trigonal AuCuCoSn in P3m1 by DFT-PBEsol -> Debye temperature from elastic wave velocities 166.4 K
tetragonal Ba4SbBiO in I4mm by DFT-HSE06 -> Debye temperature from elastic wave velocities 185.2 K
rhombohedral Cs2SeN2 in R-3m by DFT-PBEsol -> Debye temperature from elastic wave velocities 157.0 K
orthorhombic Ti3NbRu4 in Pmmm by DFT-PBEsol -> Debye temperature from elastic wave velocities 468.7 K
CsKLa2O4 in P-6m2 by DFT-PBEsol -> Debye temperature from elastic wave velocities 297.9 K
rhombohedral RbNaSn2Cl6 in R3 by DFT-PBEsol -> Debye temperature from elastic wave velocities 93.58 K
Sr2PtAl in R3m by HISS -> Debye temperature from elastic wave velocities 115.2 K
tetragonal CdZn4Te4S in I-4 by DFT (LDA) -> Debye temperature from elastic wave velocities 233.8 K
tetragonal TaCuGa2 in P4/mmm by DFT-r2SCAN -> Debye temperature from elastic wave velocities 375.3 K
tetragonal YAg2GaS4 in I-4 by HSE12s -> Debye temperature from elastic wave velocities 204.8 K
rhombohedral ordered AlP0.2Sb0.8 in R3m by DFT-PBEsol -> Debye temperature from elastic wave velocities 305.3 K
tetragonal BeZn3S4 in I-42m by DFT-PBEsol -> Debye temperature from elastic wave velocities 410.4 K
trigonal Au4Ge4Bi3Sb in P3m1 by DFT-PBEsol -> Debye temperature from elastic wave velocities 135.6 K
rhombohedral LiLuS2 in R-3m by vdW-DF2 -> Debye temperature from elastic wave velocities 296.0 K
orthorhombic CrAg5 in Cmmm by PET-OMat-S (machine-learned potential) -> Debye temperature from elastic wave velocities 216.1 K
GaPTe2 in R-3m by DFT-PBEsol -> Debye temperature from elastic wave velocities 268.6 K
rhombohedral Mg2ScNbO6 in R3 by DFT-PBEsol -> Debye temperature from elastic wave velocities 659.8 K
rhombohedral SrRuHgH6 in R3m by AM05 -> Debye temperature from elastic wave velocities 269.2 K
cubic MgZnAl in F-43m by GAM -> Debye temperature from elastic wave velocities 328.2 K
tetragonal ordered ScAl0.5Ga0.5 in P4/mmm by SG4 -> Debye temperature from elastic wave velocities 384.7 K
trigonal Lu2In3Ga3N8 in P3m1 by DFT-PBEsol -> Debye temperature from elastic wave velocities 376.0 K
Ba2CdBi2 in Cmc21 by SevenNet-l3i5 (machine-learned potential) -> Debye temperature from elastic wave velocities 94.44 K
tetragonal TaNi in P4/nmm by DFT-HSE06 -> Debye temperature from elastic wave velocities 362.2 K
tetragonal HfTaMoRu in P4mm by DFT-PBEsol -> Debye temperature from elastic wave velocities 329.1 K
trigonal NaInS2 in P-3m1 by DFT-PBEsol -> Debye temperature from elastic wave velocities 313.3 K
rhombohedral CdAlAsS in R3m by DFT (LDA) -> Debye temperature from elastic wave velocities 303.0 K
trigonal LuInW2O8 in P-3m1 by DFT-PBEsol -> Debye temperature from elastic wave velocities 194.3 K
orthorhombic Ni2AgAl3 in Cmmm by DFT-PBEsol -> Debye temperature from elastic wave velocities 418.8 K
monoclinic HfTi4Mn in C2/m by DFT-PBEsol -> Debye temperature from elastic wave velocities 383.4 K
tetragonal CaMoS4 in I4_1/a by DFT (LDA) -> Debye temperature from elastic wave velocities 246.1 K
orthorhombic YTeO in Cmce by DFT-PBEsol -> Debye temperature from elastic wave velocities 220.8 K
cubic Sc2RuNi in Fm-3m by SOGGA11 -> Debye temperature from elastic wave velocities 382.1 K